Simulation summary

crystal; symmetry; case; theory; remark; result; lab value
corundum-type In2O3; R-3c; Hg substituting for In, 1 in 12; PBE+D3(BJ); -; "total magnetic moment per cell 1 μ_B; largest on-site spin moment 0.138 μ_B"; -
I1 P1 Zn2; -; 2D sheet; DFT (LDA); doubtful; E_vac − E_VBM 4.06 eV; -
rutile GeO2(0 0 1) surface; -; 8.7 Å film; DFT-PBEsol; -; E_vac − E_VBM 6.88 eV; -
Al2SbAs; P-4m2; -; hybrid DFT (HSE06); -; theoretical band gap E_g 1.39 eV; -
LiH; Fm-3m; -; r2SCAN+D3(BJ)-ATM; -; maximum zone-centre phonon frequency ω_max of the modelled cell 1091 1/cm; -
ordered Hf0.5Ti0.5N(1 1 0) surface; P4/mmm, tetragonal; 4.4 Å film; DFT (LDA); doubtful: it includes the strain energy of another functional's geometry; surface energy per unit area 1.95 J m⁻²; -
Al1 Co1; P4/mmm, tetragonal; -; DFT (LDA); -; "DOS near E_F (about ±0.4 eV) 0.411 states/eV per atom; G_Hill 123.5 GPa; Young's modulus (Voigt–Reuss–Hill average) 309.2 GPa; Poisson's ratio (Voigt–Reuss–Hill average) 0.252; isotropic aggregate V_P 7.562 km/s; polycrystalline transverse sound velocity 4.356 km/s"; Al1 Co1 (B2, Pm-3m): Young's modulus 294 GPa
Mo1 Ta1 W6; R-3m, rhombohedral; neutral Mo-on-W antisite (next to 3 Mo, 1 Ta and 4 W), 32-atom cell; DFT (r2SCAN); -; DOS near E_F (about ±0.4 eV) 0.365 states/eV per atom; -
ordered K0.75Na0.25CuMoN2; I-4m2, tetragonal; -; PET-OMAD-S (machine-learned potential); -; formation energy from the elements -0.03 eV/atom; -
ScAlO3; R3c; -; hybrid DFT (HSE06); -; "theoretical largest gap near E_F 6.698 eV; theoretical electronic gap between occupied and empty levels 6.698 eV"; -
Ta3VNb2N6; P31m; -; PET-OMat-S (machine-learned potential); -; cell volume per atom 11.3 A^3/atom; -
pyrite-type AuSb2(0 0 1) surface; -; 10.0 Å film; DFT-PBEsol; -; "avg. NN distance r_NN 2.706 Å; slab thickness between the outermost nuclei 8.071 Å; shortest interatomic distance d_min 2.685 Å"; -
Mo1 S3 Se1 Ta1; P3m1, trigonal; substitutional Sb impurity at the S site (site 1 of 3), 1 in 12; optB88-vdW; doubtful: it includes the strain energy of another functional's geometry; substitution energy E_sub 2.90 eV; -
ordered Mg3SbP0.5As0.5; C2/m, monoclinic; -; PET-OMat-S (machine-learned potential); doubtful: the cell and its end members may not have kept one structure; enthalpy of mixing ΔH_mix from the R-3m end members Mg6P3As and Mg6Sb3As -1.797 meV/atom; -
Cl1 O1 V1; Pmmn, orthorhombic; 2D sheet, 2 layers; r2SCAN+D3(BJ); -; cleavage energy E_cl 0.26 J m⁻²; -
InTe; I4/mcm; (101) surface, 5.4 Å film; DFT (LDA); doubtful: it includes the strain energy of another functional's geometry; surface energy per unit area 0.26 J m⁻²; -
cubic Ag2O(1 1 1) surface; -; 10.9 Å film; WC; -; electron affinity χ 4.62 eV; -
PdAu2; I4/mmm; (001) surface, 11.8 Å film; DFT-PBE; -; "avg. NN distance r_NN 2.836 Å; slab thickness between the outermost nuclei 9.786 Å; shortest interatomic distance d_min 2.832 Å"; -
Hf3 P8 Si3; C2, monoclinic; neutral P-on-Si antisite (4-fold site), 28-atom cell, from the pure elements; DFT-PBE; doubtful: it includes the strain energy of another functional's geometry; formation energy 0.42 eV; -
ordered W0.25Mo0.75O3; Cm, monoclinic; -; rev-vdW-DF2; -; "cell parameter a 14.56 Å; lattice parameter b 7.442 Å; length of lattice vector c 3.868 Å; crystal density 5.406 g/cc; avg. NN distance r_NN 1.778 Å; β (conventional cell) 103.4 degrees"; -
B1 Be1 Ti1(11-20) surface; P-6m2, hexagonal; 8.2 Å film; PET-OMAD-S (machine-learned potential); -; surface energy per unit area 3.46 J m⁻²; -
Bi1 Ga1 In1 Sb1(11-20) surface; R3m, rhombohedral; 6.8 Å film; DFT-PBEsol; -; surface energy per unit area 0.40 J m⁻²; -
Fe1 S4 Ti2(0 0 1) surface; C2/m, monoclinic; 15.0 Å film; DFT (LDA); doubtful; electron work function 5.23 eV; -
Pd1 Si2 Ti1; P2_1/m, monoclinic; -; r2SCAN+rVV10; -; DOS near E_F (about ±0.2 eV) 0.292 states/eV per atom; -